Crystal, Space group, Case, Functional, Average transverse strain [%]
PbGeC2, "P-4m2, #115", +1% uniaxial strain along [110], DFT-PBEsol, -0.292